Simulation summary

[PBE] hexagonal SrIn₂SbP (space group P6₃mc), uniaxial strain ∥ [0001]: +1.5%: atomic volume = 31.3 Å3/atom
[PBE0@PBE] monoclinic K₂WO₄ (space group C2/m), (001)-plane biaxial strain: +0.8%: calculated bandgap energy = 6.96 eV
[PBEsol] Li5PS4Cl2 (space group Amm2), +0.5% biaxial strain in the (001) plane: calculated minimum direct energy gap = 2.693 eV
[PBEsol] trigonal ordered In₀.₅Ga₀.₅As (space group P3m1) (remark: without LO-TO splitting): highest-frequency Γ mode without LO–TO splitting = 244 1/cm
[PET-OMat-S (machine-learned potential)] orthorhombic Hf₂ZrV (space group Imm2): formation energy = 0.14 eV/atom
[PBE] GeSiCSn (space group Pmm2), at 8 GPa: DOS within ~0.2 eV of EF = 0.250 states/eV per atom, mean magnitude of the group velocity on the Fermi surface = 8.667 10⁵ m/s
[PET-OMat-S+D3(BJ) (machine-learned potential)] rhombohedral LuTlPI (space group R3m): formation energy = -1.05 eV/atom
[r2SCAN] tetragonal YbZrWO₆ (space group P4mm): DOS within ~0.2 eV of EF = 0.625 states/eV per atom